At the r2SCAN-D4//ωB97X-D3(BJ) level, the gas-phase dissociative electron attachment e⁻ + n-C3F7OCH3 → CF3CF2CF2OCH2 + H⁻ (parent molecule: heptafluoropropyl methyl ether) (remark: not checked against measurements) shows a thermochemical threshold at 0 K of 3.39 eV. At the PBE0-D3(BJ)//ωB97X-D3(BJ) level, the gas-phase reaction Al(CH3)3 + Si(OOH)(OSiH3)3 → Al(OOSi(OSiH3)3)(CH3)2 + CH4 (second reactant: a molecular model of a hydroperoxide; surface modeled: silica) (remark: not checked against measurements; the new group bends back onto the metal, which a surface may not allow) shows a molar reaction enthalpy Δ_rH at T = 298 K of -187.7 kJ/mol. At the r2SCAN level, Ta-substituted β-Ga₂O₃ (C2/m, Ta on Ga sites, Ta/(Ta+Ga) = 4.17 at.%, 1.6×10²¹ cm⁻³) (uncharged dopants in a regular array, each next to 6 oxygen atoms, r2SCAN lattice as before doping, SOC ignored) (remark: not checked against measurements) shows a Ta character at the bottom of the conduction band of 4.9 % and an E_c(minority spin) − E_c(majority spin) of 0.055 eV. At the optB88-vdW//rev-vdW-DF2 level, the reaction cyclo[C(CC)CHCHCCHCH]* + O* → cyclo[C(CC)CCHCCHCH]* + OH* on Ru(10-11) (remark: not checked against measurements) shows an energy change of the surface reaction, each species adsorbed on its own of 0.72 eV.